Computed values

1. Cu-Zn compound Cu4Zn (I4/m, no. 87): PET-OMat-S (machine-learned potential) formation energy from the elements -0.1 eV per atom
2. B19 PdTi (Pmma, no. 51): DFT-PBE formation energy from the elements -0.5 eV per atom
3. Zr3Ta3Al2C4 (zirconium tantalum aluminum carbide) (P-3m1, no. 164): DFT (LDA) (remark: doubtful: it includes the strain energy of another functional's geometry) formation energy from the elements -0.7 eV per atom
4. rock-salt AlN: PET-OMat-S (machine-learned potential) formation energy from the elements -1.3 eV per atom [measured: AlN (P63mc): formation enthalpy -322 kJ/mol]
5. Hf3Zr2C5 (hafnium zirconium carbide) (R-3m, no. 166): DFT-PBE (remark: doubtful: it includes the strain energy of another functional's geometry) formation energy from the elements -1.0 eV per atom
6. ZrN (zirconium nitride) (P6_3/mmc, no. 194): PET-OMat-S (machine-learned potential) formation energy from the elements -1.5 eV per atom [measured: ZrN (Fm-3m): formation enthalpy -365.5 kJ/mol, or -1.894 eV/atom (298 K)]
7. YLaGeI2 (R3m, no. 160): MACE-MPA-0+D3(BJ) (machine-learned potential) formation energy from the elements -1.5 eV per atom
8. Si3GeO8 (P3m1, no. 156): DFT-PBEsol formation energy from the elements -2.4 eV per atom